Mg2Hg3Te5 (I-4m2) by SevenNet-l3i5 (machine-learned potential) (remark: without LO-TO splitting) -> top zone-centre optical mode 234 1/cm
Ru2PtNi (Pmmm) by DFT-PBEsol (remark: without LO-TO splitting) -> top zone-centre optical mode 237 1/cm